When monoclinic Mg4TeSSe2 (P2/m) is calculated with PET-OMAD-S (machine-learned potential), the enthalpy of mixing ΔH_mix from the R-3m end members Mg2SSe and Mg2TeSe is 36.76 meV atom⁻¹.